{"formula": "aluminum monoxycarbide (Al2CO)", "sg": "P-4m2", "xc": "B3LYP", "theoretical Eg (direct) [eV]": 2.947}
{"formula": "ordered ScTiSi0.5Ge0.5", "sg": "Imma", "xc": "DFT (r2SCAN)", "average distance from Ge to its 9 nearest neighbors [Å]": 2.781}
{"formula": "LuCoC2", "sg": "Amm2", "xc": "DFT (r2SCAN)", "V/N [Å³/atom]": 11}
{"formula": "Ag2ZnGeTe4", "sg": "I-42m", "xc": "DFT (PBEsol)", "compression modulus [GPa]": 49}